Compound  Case  Functional  Remark  Result
layered hexagonal (held flat) Al0.67Sc0.33N with B on 8.33% of the cation sites  clamped to the wurtzite phase's (0001) plane at -1% biaxial strain, one quasi-random Al28Sc16B4N48 cell  HSE06 on r2SCAN+rVV10 geometries  not checked against measurements  energy relative to the wurtzite film 226.9 meV per formula unit
the gas-phase dissociative ionization e⁻ + AlClBr2 → AlClBr + Br⁺ + 2 e⁻  -  r2SCAN-D4//ωB97X-D3(BJ)  not checked against measurements  reaction threshold energy from thermochemistry at 0 K 15.97 eV
Mo(NtBu)2(NMe2)2 adsorbed on bare TiN(100)  undissociated, 0.56 molecules/nm²  rev-vdW-DF2  the same calculation in r2SCAN+rVV10 missed its lab check  E_ads (negative for stable adsorption) -3.52 eV
amorphous In-Ga-Zn oxide (In:Ga:Zn = 4:2:3)  Ga atom (bonded to 5 O; to 4 O without the defect; 3.06 Å from the defect) at an O vacancy holding two H (charge +2; as one H on metal and a hydroxyl; the missing O was bonded to 3 In and 1 Zn; nearest metals In at 2.0 Å, Zn at 2.1 Å, In at 2.3 Å, In at 2.7 Å and Ga at 3.1 Å)  HSE06 on r2SCAN geometries  such values missed their lab check; a learned potential made the glass  ⁷¹Ga quadrupole coupling C_Q (eQV_zz/h) 18.7 MHz